γ-TiAl (P4/mmm) was studied in linear response in LDA, where its largest Stoner product equals 0.65.